DFT results

r²SCAN + SOC gives CsCl-type nickel monoaluminide (remark: not checked against measurements) a resistivity–mean free path product, constant-λ approximation of 7.28 ×10⁻¹⁶ Ω m². HSE06-D3(BJ)//r²SCAN+rVV10 gives the etch step (*Si)3Si(CH3) + HF(g) → (*Si)3SiF + CH4(g) (HF replacing CH3) on Si(111), with one CH3 on each top Si atom (1.15 nm² cell) (remark: not checked against measurements) a pre-reaction adsorption energy (negative = favorable) of -0.13 eV, a reaction energy ΔE$_r$ (free reactants → free products) of -1.26 eV, an energy change on forming the adsorbed products from the separated reactants of -1.38 eV and a desorption energy of the gas-phase product of 0.12 eV.